crystal  symmetry  system  functional  remark  result
bare RuAl(110)  -  ordered monolayer of the thiol C11H24OS (R-SH → RS* + ½ H2, R = 11-hydroxyundecyl), 3.19 molecules per nm², 2 per cell  optB88-vdW on rev-vdW-DF2 geometries  not checked against measurements; r2SCAN+rVV10's magnetism here may be an artefact  reaction energy per molecule (from the uncoated surface and the gas, negative if favourable) -3.32 eV
GeCl4 + GeH4 → GeHCl3 + GeH3Cl (gas-phase ligand exchange)  -  -  r2SCAN-D4//ωB97X-D3(BJ)  not checked against measurements  activation enthalpy at 298 K (from separated reactants, singlet path) 168.2 kJ/mol
reaction Ir(CH2CHCHCH2)(Cp)* → Ir(cyclo[CCHCHCHCH])(CH2CHCHCH2)* + H* on Ir(211) precovered with 5.5 H per nm²  -  in-plane cell area 1.82 nm²  RPBE//rev-vdW-DF2  -  activation barrier from the adsorbed reactant 1.38 eV; energy of the transition state relative to the gas-phase reactant 0.20 eV; energy of the transition state less that on the clean surface, both relative to the gas 1.69 eV
non-crystalline In-Zn oxide of metal composition In:Zn = 2:1  -  48 In atoms, quenched, defect-free, sample ID 8  HSE06 on r2SCAN geometries  such values missed their lab check, which had only other elements; a learned potential made the glass  mean size of the quadrupole coupling C_Q of ¹¹⁵In (over all) 207 MHz; mean size of the quadrupole coupling C_Q of ¹¹⁵In (over the 3 bonded to 4 O) 282 MHz; mean size of the quadrupole coupling C_Q of ¹¹⁵In (over the 22 bonded to 5 O) 223 MHz; mean size of the quadrupole coupling C_Q of ¹¹⁵In (over the 23 bonded to 6 O) 183 MHz
the aqueous cleavage of the Si-H bond of Si-H on the dimer of a nine-atom cage cut from Si(100) and capped with H (a cluster model of silicon) by NH2O⁻  -  3 further explicit waters, etchant at 1 mol/L, associative path  ωB97M-V/C-PCM//B3LYP-D4  this method missed its lab check  Gibbs energy barrier at 25 °C (largest rise from the reactants or any minimum reached first) 67.9 kJ/mol; log10 of the Eyring rate per bond in s⁻¹ (25 °C, 1 mol/L of etchant) 0.9
beta-Si3N4  P63/m  Nb on Si's site, charge 0, spin 1/2, about Cs symmetry, nucleus: Si with 4 N at 1.73 to 1.75 Å, 4.58 Å from the atom with the most spin  DD-PBE0 on HSE06 geometries  the isotropic part lacks core polarization  isotropic ²⁹Si hyperfine coupling a -9.86 MHz; axial ²⁹Si hyperfine coupling b (A∥ = a + 2b) -0.77 MHz
hydroxylated monoclinic ZrO2(001), with 7.5 bridging OH per nm², after replacing 0.9 OH per nm² by F  -  reaction OH(surface) + 1/2 F2(g) → F(surface) + 1/2 O2(g) + 1/2 H2(g), surface area of 1.07 nm² per cell  r2SCAN+rVV10  not checked against measurements  mean reaction energy (from zero up to this coverage) -0.82 eV
Mn_5/ZnO(10-10) (wurtzite, bare surface)  -  lowest-energy geometry found, no chemical reaction with the support  r2SCAN+rVV10  this method missed its lab check; the intact adatom is only metastable; the flat form isn't level  binding energy per atom against isolated adatoms (positive if bound) 0.23 eV
Mo  Im-3m  randomly distributed substitutional Ni on Mo sites, c = 12.0/100 per lattice site  PBEsol  -  density 10.3 g/cm³; volume change from the perfect crystal with as many sites (uncertain by 0.5 points or more) -3.3 %
pristine AlN(10-10)  -  reaction B(C2H5)3(g) → B(C2H5)2* + C2H5* (dissociative adsorption; B(C2H5)2 goes to the N atom and C2H5 to the Al atom) at two bonded surface atoms (bare Al and bare N), in-plane supercell area of 1.23 nm²  rev-vdW-DF2//r2SCAN+rVV10  not checked against measurements  adsorption energy before reaction (negative if bound) -1.91 eV; reaction energy (from the separated reactants to the product) -2.27 eV
aqueous [Mn(C2H3O2)2(H2O)3]  -  octahedral, sextet, ligand bound by 3 carboxyl O; ligand, in any protonation state: acetate  B3LYP-D4/C-PCM with 12 explicit outer waters  a structure keeps a stray imaginary mode  mean bond length from Mn to the ligand's carboxyl O 2.249 Å; mean bond length from Mn to water 2.202 Å; number of hydrogen bonds donated to the outer waters 5; number of hydrogen bonds accepted from the outer waters 6
4H-SiC  P63mc  complex of a vanadium substitutional on Si and a F substitutional on C, 4H polytype, charge 0, spin 1, on the hexagonal site of Si and the quasi-cubic site of C, about Cs symmetry, nucleus: Si with 4 C at 1.87 to 1.90 Å, 3.16 Å from the atom with the most spin, mean of 2 alike  HSE06  -  net spin on the atom (in its Voronoi cell) 0.006 electrons; net s spin on the atom (in its PAW sphere) 0.002 electrons; net p spin on the atom (in its PAW sphere) 0.003 electrons
ordered Hf0.5Zr0.5O2  P21  interstitial Ar atom (Ar(i)), alloy with ordered site occupancies, growth conditions best suited to forming the defect, μ_Ar − μ_Ar(elemental) = 0 eV  r2SCAN with HSE06 band edges  a lower state may be missing; not checked against measurements  formation energy with Fermi level at valence band top (charge +1) 5.81 eV; formation energy with Fermi level at valence band top (charge 0) 7.03 eV; formation energy with Fermi level in mid gap 7.03 eV
Ru(0001) slab with H adatoms in threefold fcc sites at full monolayer coverage  -  C atom (in a molecule with no bond to the surface; bonded to H, 2 C and Hf; one of 5 alike) of intact adsorbed HfCp(NMe2)3, adsorption density 0.99 nm⁻²  RPBE ΔSCF on r2SCAN+rVV10 geometries  its lab check passed, but had no case like this; at best metastable, as a reacted form is lower; the hole is probably overscreened in this small cell; a charge-transfer final state, so the main line may lie higher  core-level C 1s binding energy (from the Fermi level, calibrated to one measured line) 284.62 eV
zincblende InP  F-43m  complex of a P antisite on the In site and a Be substitutional on In (PIn–BeIn), charge 0, Cs symmetry, local vibrational mode: the 2nd highest of 13 found about its light atoms  r2SCAN  further local modes may be missing  share of the mode's kinetic energy (on the defect's Be) 0.82; share of the mode's kinetic energy (on a P 2.27 Å from the defect's Be) 0.06; share of the mode's kinetic energy (on a P 2.24 Å from the defect's Be, the higher in share of 2 such) 0.05; share of the mode's kinetic energy (on a P 2.24 Å from the defect's Be, the lower in share of 2 such) 0.05; angle of the motion from a ⟨100⟩ direction (for the defect's Be) 19 degrees
gas-phase dissociative electron attachment e⁻ + YCp2(SiH3) → YCp(SiH3) + Cp⁻  -  -  r2SCAN-D4//ωB97X-D3(BJ)  not checked against measurements  thermochemical threshold energy at 0 K 2.83 eV
amorphous In-Ga-Zn-O (In:Ga:Zn = 5:1:6)  -  O atom (of a hydroxyl; neighbours In at 2.26 Å (which has 6 O), In at 2.37 Å (6 O), In at 2.39 Å (5 O); H at 0.973 Å; 0.97 Å from the defect) at interstitial H (charge -1; as a hydroxyl; nearest metals Zn at 2.6 Å, In at 2.7 Å, Ga at 2.8 Å, In at 2.9 Å and In at 2.9 Å)  r2SCAN  not checked against measurements; a learned potential made the glass; it may ionize in a larger cell; metals trap two of the electrons, and in HSE06 such forms are almost never as stable as charge +1; without the cell's charged background, about 0.2 eV higher per unit of positive charge; with the core hole its sign may differ  initial-state O 1s binding-energy shift (relative to its element's mean in the defect-free film) 0.28 eV; initial-state O 1s binding-energy shift (relative to the same atom without the defect) 0.51 eV
monoclinic Ga2O3  -  complex of a Fe substitutional on Ga and a Ca substitutional on Ga (FeGa–CaGa), charge -1, spin 5/2, on the Ga site with 6 O at a mean 2.00 Å and the Ga site with 6 O at a mean 2.00 Å, about C1 symmetry, nucleus: Fe with 6 O at 1.88 to 2.13 Å, part of the defect and with the most spin  DD-PBE0 on HSE06 geometries  transition-metal guests' couplings missed their lab check; the orbital term is left out, and may be large  isotropic ⁵⁷Fe hyperfine coupling a -21.1 MHz; axial ⁵⁷Fe hyperfine coupling b (A∥ = a + 2b) 0.07 MHz
Hf0.5Zr0.5O2 with the tetragonal P42/nmc structure  -  polar-phase (101) in-plane lattice, ε_∥ = -1%, this phase in its lowest-energy epitaxial orientation, single quasirandom Hf16Zr16O64 supercell  r2SCAN+rVV10  -  mean bond length of Hf 2.134 Å; mean bond length of O 2.140 Å
H2O2-induced oxidation in water of the Si–Sn linkage in a SiH3–SnH3 cluster representing SiGeSn  -  3 further explicit waters, etchant at 1 mol/L, a second alternative to the lowest path found, multistep oxidation  ωB97M-V/C-PCM//B3LYP-D4  this method missed its lab check  Gibbs energy barrier at 25 °C (largest rise from the reactants or any minimum reached first) 130.7 kJ/mol
the gas-phase ligand exchange SiHCl3 + SiF4 → SiHCl2F + SiClF3  -  -  transition-state theory with Eckart tunneling on PW6B95-D3(BJ)//ωB97X-D3(BJ)  not checked against measurements  log10 of the rate constant in cm³ molecule⁻¹ s⁻¹ (100 °C, high-pressure limit) -36.3; log10 of the rate constant in cm³ molecule⁻¹ s⁻¹ (200 °C, high-pressure limit) -31.6; log10 of the rate constant in cm³ molecule⁻¹ s⁻¹ (300 °C, high-pressure limit) -28.6; log10 of the rate constant in cm³ molecule⁻¹ s⁻¹ (400 °C, high-pressure limit) -26.4
additional O atom in a-Ti60Ni40  -  averaged over cells  r2SCAN on a learned potential's geometries  a learned potential made the glass; too high, as those sites weren't relaxed in DFT  median energy of its other sites above the most stable 2.00 eV
tetragonal SrTiO3  I4/mcm  Ru on Ti's site, net spin 2 μB at charge 0 and 1 μB at charge -1  DD-r2SCAN  depends on the cell's size; may include a distortion of the host itself; such values missed their lab check  vertical emission energy if radiative (electron capture at charge 0) 0.35 eV; vertical photoionization energy (electron release from charge -1) 1.99 eV; vertical emission energy if radiative (hole capture at charge -1) 1.76 eV; vertical photoionization energy (hole release from charge 0) 3.41 eV
thermal ALD of CuAl2 on Al/Cu-terminated θ-CuAl2(101) from Cu(acac)2, then Al(N(CH3)2)3, then H2  -  doses: 10 Pa for 2 s then 100 Pa for 10 s then 100 Pa for 10 s, with 5 s purges, acac: acetylacetonate  a mean-field microkinetic model on RPBE//rev-vdW-DF2 (worse than guessing on published processes)  this model missed its lab check; growth from the precursor alone may be false; the precursor already loosens a ligand as it lands; the model has no sink for the precursor's carbon, so any that stays limits growth; saturation is unsure, as dense layers rebuild the surface; no growth of CuAl2, with solid C favoured; that may be false, as this functional puts deposition too far uphill; not yet steady  net Al growth per cycle (300 °C) -0.0057 atoms/nm²; net Cu growth per cycle (300 °C) 0.00 atoms/nm²